hexagonal niobium disilicide (NbSi2) (P6_222), boron trapped by the niobium vacancy, B next to 4 Si, including the vacancy's formation, B taken from α-rhombohedral B, removed Nb referred to the pure element by PBEsol on rescaled r2SCAN geometries (remark: not checked against measurements) → E_sol (no ZPE) 4.37 eV
a (101) superlattice of rutile TiO2 and GeO2, 1 and 3 cation planes in turn, stress-free, space group P21/c by DD-PBE0 on r2SCAN+rVV10 geometries (remark: not checked against measurements) → calculated energy band gap 3.6 eV
C on O's site with added H near the interface of amorphous Al2O3 on β-Ga2O3(-201), 3.4 Å into the β-Ga2O3 from interface 1 by HSE06 (remark: one site in one model; includes a wider rearrangement of the stack; an unsure charge correction; its depth differs with its charge; the passivant doesn't stay bonded at the defect; not checked against measurements) → E_b(H) at constant q = +4 (vs. free H atom, E_b > 0 means bound) 1.54 eV, binding energy (positive if bound) relative to a free H atom (Fermi level at the VBM of β-Ga2O3) 4.75 eV, binding energy (positive if bound) relative to a free H atom (Fermi level at mid-gap of β-Ga2O3) 2.65 eV
bixbyite diindium trioxide (Ia-3), point defect Se_O, net spin 1 μB at charge +3 and 0 μB at charge +2, in a metastable form at charge +3 by DD-r2SCAN (remark: it has rearranged away from the named sites; one charge is never the lowest (negative U); such values missed their lab check) → E_em^vert (e⁻ capture, initial q = +3) 2.13 eV